DFT results

At the GAM level, Fe<sub>5</sub>GaIn<sub>2</sub> (space group P4/mmm) (at 20 GPa) shows a net magnetization of 1.52 μB/atom.
According to PBEsol, Fe<sub>2</sub>Co<sub>3</sub>Sn (space group P-3m1) (on the lattice of Fe2Co3Ga) has a net magnetization of 1.54 μB/atom.
According to LDA+U, RbCrSnSe<sub>4</sub> (space group P1) has a net magnetization of 0.43 μB/atom.
According to PBEsol, TaMnNi5Rh (space group Pmmm) (+1.6% uniaxial strain along [010]) has a net magnetization of 0.51 μB/atom.
According to LDA, ScNiO3 (space group R3c) has a net magnetization of 0.11 μB/atom.
According to PBEsol, cubic Laves phase YCo<sub>2</sub> (space group Fd-3m) has a net magnetization of 0.55 μB/atom. Experiment gives YCo2 (amorphous) a saturation moment per atom of 1.07 μB (approximate, moment per Co atom).
According to HSE06, VPt<sub>2</sub>SSe<sub>5</sub> (space group P3m1) (on the lattice of TaPt2SSe5) has a net magnetization of 0.15 μB/atom.
According to LDA, Ti2VS2Se4 (space group P3m1) has a net magnetization of 0.04 μB/atom.
According to r2SCAN, MnPd<sub>4</sub> (space group P-1) (+1% uniaxial strain along [010]) has a net magnetization of 0.00 μB/atom.
At the OFR2 level, MoMnNi<sub>2</sub> (space group I4/mmm) (remark: doubtful) shows a net magnetization of 0.53 μB/atom.
At the HISS level, Fe<sub>2</sub>Pd<sub>3</sub>Pt<sub>3</sub> (space group Fmmm) shows a net magnetization of 0.09 μB/atom.
At the LDA level, MnPtCu2 (space group P4/mmm) shows a net magnetization of 1.11 μB/atom.